Calculations on SrHN (001) (Cmcm, orthorhombic) (film 10.8 angstroms in thickness) with HSE06 yield an electron affinity (EA) of 1.09 eV. With PBEsol, we obtain for RbBeI3 (001) (C2/m, monoclinic) (film 12.0 angstroms in thickness) an electron affinity (EA) of 1.69 eV. With r2SCAN+D3(BJ)-ATM, we obtain for the (100) facet of imiterite (Ag2HgS2) (film 11.6 angstroms in thickness) an electron affinity (EA) of 4.71 eV. Calculations on Na2AgCl3 (001) (Immm, orthorhombic) (film 11.7 angstroms in thickness) with r2SCAN yield an electron affinity (EA) of 2.09 eV. With r2SCAN+D3(BJ), we obtain for alpha-cristobalite GeO2 (001) (P4_12_12, tetragonal) (film 10.8 angstroms in thickness) an electron affinity (EA) of 5.59 eV. With MS-PBEl, we obtain for Sn2GeSiO8 (010) (Imm2, orthorhombic) (film 9.7 angstroms in thickness) an electron affinity (EA) of 5.67 eV. Calculations on CsK2At3 (10-10) (P-3m1, trigonal) (film 9.0 angstroms in thickness) with MS-PBEl yield an electron affinity (EA) of 1.74 eV. Calculations on CaAuBiSe3 (010) (P2_1/m, monoclinic) (film 8.1 angstroms in thickness) with HLE17 yield an electron affinity (EA) of 4.55 eV. With HSE06@PBE, we obtain for a sheet of Sn3Se2S4 (P-1) (1 layer) an electron affinity (EA) of 4.94 eV. With r2SCAN, we obtain for the (101) surface of LaAgOSe (P4/nmm) (11.2 Å film) an electron affinity (EA) of 1.68 eV. With optPBE-vdW, we obtain for CmCl3 (0001) (P6_3/m, hexagonal) (film 4.1 angstroms in thickness) an electron affinity (EA) of 4.72 eV. With r2SCAN, we obtain for the (010) surface of Zn3Se2Te (Cc) (6.1 Å film) an electron affinity (EA) of 3.50 eV.